crystal	symmetry	case	theory	mean bond length at the Sb site for 4-fold coordination [angstrom]	mean bond length at the As site for 4-fold coordination [angstrom]
BAlSbAs	Pm	1:1 superlattice	DFT (PBEsol)	2.465	2.297